Simulation summary

When CuPaP₂ in I4/mmm, #139 is calculated with r2SCAN meta-GGA, the σ_abs/V for a small spherical nanoparticle in water at λ = 400–700 nm is 11 μm²/μm³ and the σ_abs/V for a small spherical nanoparticle in water at λ = 700–1350 nm is 5.0 μm²/μm³.
When SnHgCu₂Te₂S₂ in Fmm2, #42 is calculated with r2SCAN+rVV10, the σ_abs/V for a small spherical nanoparticle in water at λ = 400–700 nm is 9.2 μm²/μm³ and the σ_abs/V for a small spherical nanoparticle in water at λ = 700–1350 nm is 4.0 μm²/μm³.
When AuPdLa₂ in Pmc2₁, #26 is calculated with r2SCAN meta-GGA, the σ_abs/V for a small spherical nanoparticle in water at λ = 400–700 nm is 22 μm²/μm³ and the σ_abs/V for a small spherical nanoparticle in water at λ = 700–1350 nm is 6.2 μm²/μm³.
We ran r2SCAN meta-GGA on CuPt₃Ca₂As₄ in P-4m2, #115 and found that its σ_abs/V for a small spherical nanoparticle in water at λ = 400–700 nm is 24 μm²/μm³ and its σ_abs/V for a small spherical nanoparticle in water at λ = 700–1350 nm is 5.7 μm²/μm³.
We ran r2SCAN+rVV10 on La₆SbP₂S₃ in C2/m, #12 and found that its σ_abs/V for a small spherical nanoparticle in water at λ = 400–700 nm is 10 μm²/μm³ and its σ_abs/V for a small spherical nanoparticle in water at λ = 700–1350 nm is 21 μm²/μm³.
We ran r2SCAN meta-GGA on Ce₃CaP₄ in Cmmm, #65 and found that its σ_abs/V for a small spherical nanoparticle in water at λ = 400–700 nm is 13 μm²/μm³ and its σ_abs/V for a small spherical nanoparticle in water at λ = 700–1350 nm is 3.1 μm²/μm³.
When ZrBaAs₂ in R-3m, #166 is calculated with r2SCAN+rVV10, the σ_abs/V for a small spherical nanoparticle in water at λ = 400–700 nm is 14 μm²/μm³ and the σ_abs/V for a small spherical nanoparticle in water at λ = 700–1350 nm is 5.7 μm²/μm³.
We ran r2SCAN meta-GGA on Zn2Al5 in C2/c and found that its σ_abs/V for a small spherical nanoparticle in water at λ = 400–700 nm is 2.9 μm²/μm³ and its σ_abs/V for a small spherical nanoparticle in water at λ = 700–1350 nm is 1.2 μm²/μm³.
When PtRh₂LaB in P4/mmm, #123 is calculated with r2SCAN meta-GGA, the σ_abs/V for a small spherical nanoparticle in water at λ = 400–700 nm is 12 μm²/μm³ and the σ_abs/V for a small spherical nanoparticle in water at λ = 700–1350 nm is 2.8 μm²/μm³.
When Zr2RuGa3 in P63/mmc is calculated with r2SCAN meta-GGA, the σ_abs/V for a small spherical nanoparticle in water at λ = 400–700 nm is 12 μm²/μm³ and the σ_abs/V for a small spherical nanoparticle in water at λ = 700–1350 nm is 4.2 μm²/μm³.
When La4RhTe2Se in P2/m is calculated with r2SCAN+rVV10, the σ_abs/V for a small spherical nanoparticle in water at λ = 400–700 nm is 12 μm²/μm³ and the σ_abs/V for a small spherical nanoparticle in water at λ = 700–1350 nm is 11 μm²/μm³.
When Rb5Au2Te in I4/mcm is calculated with r2SCAN meta-GGA, the σ_abs/V for a small spherical nanoparticle in water at λ = 400–700 nm is 11 μm²/μm³ and the σ_abs/V for a small spherical nanoparticle in water at λ = 700–1350 nm is 6.5 μm²/μm³.